DFT results

SrCuF4 (I4/mcm) | r2SCAN+U | net moment: 0.00 μB per atom
SbSe (Cmce) | r2SCAN+rVV10 | net moment: 0.00 μB per atom
CsRb2Ag2GaSeS3 (P21/c) | DFT (r2SCAN) | net moment: 0.00 μB per atom
Li2In3Ge3 (R-3m) | DFT (r2SCAN) | net moment: 0.00 μB per atom
CuTa2HS4 (Pmma) | HSE06+D3 | net moment: 0.00 μB per atom
ZnGaAsS (Pmm2) | DFT (r2SCAN) | net moment: 0.00 μB per atom
CoMn2N3 (Imm2) | DFT (r2SCAN) | net moment: 0.67 μB per atom
WB2C2 (P-6m2) | DFT (r2SCAN) | net moment: 0.00 μB per atom
Ag2MgGeTe4 (R-3m) | r2SCAN+rVV10 | net moment: 0.00 μB per atom
RbNa2Sc(PO4)2 (P-3m1) | DFT (r2SCAN) | net moment: 0.00 μB per atom
La3AuIn2 (P-3m1) | DFT (r2SCAN) | net moment: 0.00 μB per atom
ThNi2Si2 (P4/nmm) | DFT (r2SCAN) | net moment: 0.00 μB per atom
InBO2 (P-6m2) | r2SCAN+rVV10 | net moment: 0.00 μB per atom
NbMo4N3 (C2/m) | DFT (LDA) | net moment: 0.00 μB per atom
ReFe3Si4 (Im-3m) | DFT (r2SCAN) | net moment: 0.00 μB per atom
HfTaAl6 (P4/mmm) | DFT (r2SCAN) | net moment: 0.00 μB per atom
Y2AsBr2 (P63/mmc) | vdW-DF3-opt2 | net moment: 0.00 μB per atom
NiAs-type BeTe (P63/mmc) | DFT (r2SCAN) | net moment: 0.00 μB per atom
Be3PdTe4 (P-4m2) | r2SCAN+rVV10 | net moment: 0.00 μB per atom
La6Ni3Pd3P16S (P-43n) | DFT (r2SCAN) | net moment: 0.00 μB per atom
ruthenium tetraphosphide (P41212) | DFT (r2SCAN) | net moment: 0.00 μB per atom
La3CrS6 (Pnnm) | DFT (r2SCAN) (remark: the magnetic order is undecided) | net moment: 0.30 μB per atom
Pd3Au2Cd (Cmmm) | DFT (r2SCAN) | net moment: 0.00 μB per atom
Ni2CrWO8 (P2) | DFT (r2SCAN) | net moment: 0.00 μB per atom